r²SCAN+rVV10 gives Na adatom on freestanding 1H-MoS$_{2}$ (monolayer) with one Mo atom substituted by Re (remark: not checked against measurements) a barrier to pass through the sheet from where it lands of 7.26 eV.

RPBE on r²SCAN+rVV10 geometries gives single Ga atom on suspended single-layer GaSe with one V_Se in the top face (remark: not checked against measurements; may not be converged; a trap on the path costs more to leave) a barrier to pass through the sheet from where it lands (from above) of 2.24 eV and a barrier to pass through the sheet from where it lands (from below) of 2.12 eV.